GdVO4 (I41/amd) / LAK / site-resolved spin magnetic moment of Gd 6.93 Bohr magnetons